Simulation summary

1. decomposition of chemisorbed or physisorbed CH3NCCH to surface-bound CH2NCCH and H on Al/Co-terminated CoAl(110): harmonic transition-state theory on optB88-vdW//rev-vdW-DF2 (remark: the same calculation in rev-vdW-DF2 missed its lab check on barriers) log10 of the forward rate coefficient in s⁻¹ at 200 °C 6.7, log10 of the forward rate coefficient in s⁻¹ at 300 °C 7.8, log10 of the forward rate coefficient in s⁻¹ at 400 °C 8.6, log10 of the reverse reaction rate per site in s⁻¹ at unit coverages and 300 °C 6.1